crystal, symmetry, system, theory, remark, result
Cd3Nb2O8, C2/m, -, MACE-MPA-0 (machine-learned potential), -, isotropic shear modulus μ (Hill approximation) 29.68 GPa; isotropic Young's modulus in the Voigt–Reuss–Hill (VRH) scheme 79.50 GPa; Poisson's ratio ν_H in the Hill approximation 0.340; v_L (polycrystal) 4.722 km/s; polycrystalline transverse sound velocity 2.327 km/s; Debye temperature Θ_D from the average sound velocity 314.2 K
O4PtRu, Cmmm, "+2.4% biaxial strain in (001), no Poisson relaxation", HISS, "doubtful: the run may have ended in a false, metastable or unconverged electronic or spin state; without LO-TO splitting", highest phonon wavenumber at q = 0 (without LO–TO splitting) 768 cm⁻¹
Mg2NiPd, Fm-3m, -, revTPSS, -, formation energy -0.34 eV per atom
Sb4VW, Cm, -, PET-OMAD-S (machine-learned potential), without LO-TO splitting, highest phonon wavenumber at q = 0 (without LO–TO splitting) 270 cm⁻¹
TlMgInCl6, P312, -, r2SCAN meta-GGA, -, directionally averaged hole effective mass (harmonic mean) 0.816 mₑ
CoNi2Sc3, P4/mmm, -, DFT (PBEsol), -, formation energy -0.45 eV per atom
AlIrV6, Pm-3, -, PET-OMat-S (machine-learned potential), -, isotropic shear modulus μ (Hill approximation) 86.82 GPa; isotropic Young's modulus in the Voigt–Reuss–Hill (VRH) scheme 225.2 GPa; C11 340.9 GPa; C12 106.7 GPa; C44 70.95 GPa; Poisson's ratio ν_H in the Hill approximation 0.297
AlC2SnTi4, P-6m2, -, r2SCAN meta-GGA, -, intrinsic resistivity at 300 K 15.1 μΩ cm
LiSr2AgO4, P4/mmm, -, HSE06 hybrid DFT, -, theoretical energy band gap 2.34 eV
ordered Ta0.2Nb0.8, I4/mmm, in the TaMo4 lattice, DFT (PBEsol), -, "DOS within ~0.2 eV of E_F 1.295 states/eV per atom; Drude plasma energy ħω_p averaged over directions 9.140 eV; ω_p (basal plane) 9.197 eV; ħω_p,c 9.027 eV; ρ × λ (directional average) 4.110 10⁻¹⁶ Ω m²; (ρλ)_ab 4.017 10⁻¹⁶ Ω m²"
rhombohedral LaFeO3, R-3c, -3% uniaxial strain along [0001], r2SCAN meta-GGA, -, mean transverse strain ε_trans 0.652 %
ordered MgS0.6Se0.4, Cm, "+2.4% biaxial strain in (001), no Poisson relaxation", DD-PBE0, -, theoretical energy band gap 4.36 eV
Ga3NPSb, P3m1, applied [0001]–[11-20] shear of +1.5%, PET-OMat-S (machine-learned potential), -, ΔE vs. the undeformed cell 0.401 meV/atom; σ_shear 0.413 GPa
ordered ZnS0.25Se0.75, P3m1, -, RS-DDH, -, theoretical lowest direct bandgap 2.655 eV
C2HfW2, Immm, -, SevenNet-l3i5 (machine-learned potential), -, incompressibility 221 GPa
HgSSeZn, Cc, -, HSE06 hybrid DFT, -, theoretical energy band gap 1.23 eV
As2Ca4HI, R-3m, -, DFT-LDA, doubtful: it includes the strain energy of another functional's geometry, formation energy -1.24 eV per atom
CaCuLa2Sr, P4/mmm, -, r2SCAN meta-GGA, -, mass density 3.997 g/cm³; mean distance to the closest neighbouring atom 3.130 angstrom; a-axis lattice constant 5.760 angstrom; lattice constant c 5.874 angstrom; mean distance between the copper site and the 6 closest atoms 2.899 angstrom
CrF6, R-3, external pressure of 1 GPa, r²SCAN+rVV10, without LO-TO splitting, highest phonon wavenumber at q = 0 (without LO–TO splitting) 724 cm⁻¹
GeLiNbOs, F-43m, -, r2SCAN meta-GGA, -, static dielectric constant κ 40.4
PtTa2Ti, Ama2, -, DFT (PBEsol), -, intrinsic resistivity at 300 K 32.5 μΩ cm
Ag2AuCo, R3m, -, MACE-MPA-0 (machine-learned potential), -, lowest q = 0 optical phonon frequency ν_opt (minus sign if imaginary) 46.00 cm⁻¹
CN3NbV3, P3m1, in the NbW3CN3 lattice, DFT (PBEsol), -, 300 K lattice-scattering resistivity in the basal plane 32.95 μΩ cm; 300 K lattice-scattering resistivity along c 274.9 μΩ cm; total EPC strength λ 0.321; electron MFP at 300 K 3.912 nm
NbV, Cmmm, -, DFT (PBEsol), -, mass density 7.797 g/cm³; mean distance to the closest neighbouring atom 2.637 angstrom; a-axis lattice constant 3.164 angstrom; cell parameter along the b axis 4.588 angstrom; lattice constant c 4.220 angstrom; mean distance between the vanadium site and the 8 closest atoms 2.712 angstrom